Simulation summary

Crystal, Case, Theory, Remark, Result
isolated h-BN monolayer, "one impact of a neutral 25 eV Cl atom, incident along the normal, on a line that passes 0.71 Å from B at the top and 0.73 Å from N at the top, slab at 0 K, at the moment of the greatest force on the projectile", RPBE on r²SCAN geometries, "not checked against measurements; one trajectory, not a mean", potential energy (relative to the slab at rest and the projectile far away) 12.23 eV
the aqueous cleavage of the Si-O bond of Si(OH)3-OH by HF2⁻, "4 further explicit waters, etchant at 1 mol/L, associative path", ωB97M-V/SMD//B3LYP-D4, this method missed its lab check, gas-phase electronic part of the Gibbs energy barrier at 25 °C -83.2 kJ/mol; continuum solvation part of the Gibbs energy barrier at 25 °C 62.9 kJ/mol; zero-point part of the Gibbs energy barrier at 25 °C 14.4 kJ/mol; thermal enthalpy part of the Gibbs energy barrier at 25 °C -3.7 kJ/mol; entropic (-TΔS) part of the Gibbs energy barrier at 25 °C 58.3 kJ/mol